1. hexagonal Ag6 Al4 Ba1 in P-6m2, No. 187: DFT (r2SCAN) unscreened plasma energy of free electrons 5.24 eV, least unscreened plasma energy over polarisations 4.73 eV, lowest plasmon 9.82 eV, plasmonic quality −ε1/ε2 at 633 nm 0.94, sunlight absorbed by an opaque piece 27 %, daylight through a 10 nm film 31 %
2. monoclinic Fe1 Ti4 V1 in C2/m, No. 12: DFT (r2SCAN) (remark: metallic, and in good metals electrons carry most of the heat) bulk over shear modulus 2.02, longitudinal sound speed 5.93 km/s, transverse sound speed 3.24 km/s, mean sound speed 3.61 km/s, Debye temperature 434 K, minimum lattice thermal conductivity 1.1 W/(m K)
3. monoclinic Ag1 Na2 O7 P2 in C2/c, No. 15: DFT (r2SCAN) mean spins with what they induce (Ag) 1 μB
4. TiNb2Ir in Ama2: DFT (r2SCAN) interband ε2 (0.5 eV) 83, interband ε2 (0.75 eV) 61, interband ε2 (1 eV) 53, interband ε2 (1.25 eV) 51, interband ε2 (1.5 eV) 45, interband ε2 (2 eV) 36
5. trigonal C3 Hf2 Mo1 in P-3m1, No. 164: DFT (r2SCAN) (remark: metallic, and in good metals electrons carry most of the heat) bulk over shear modulus 1.35, longitudinal sound speed 6.93 km/s, transverse sound speed 4.23 km/s, mean sound speed 4.67 km/s, Debye temperature 613 K, minimum lattice thermal conductivity 1.7 W/(m K)
6. trigonal Cd1 Cl6 Mn1 Pb1 in P-31c, No. 163: r2SCAN+U+rVV10 quadrupole coupling size (Mn) 0.311 MHz, highest NQR line (Mn) 0.093 MHz, field gradient Vzz (Cl) -8.66 ×10²¹ V/m², field gradient's asymmetry (Cl) 0.43, quadrupole coupling size (Cl) 17.1 MHz, highest NQR line (Cl) 8.80 MHz
7. triclinic C8H14N6S2Zn in P-1, No. 2: r2SCAN+rVV10 distance to the next valence band 0.03 eV
8. orthorhombic Ag2 O10 U1 W2 in Pnma, No. 62: DFT (r2SCAN) hole mass (along b) 1.9 m_e, hole mass (along c) 3.6 m_e, hole mass (along a) 6.6 m_e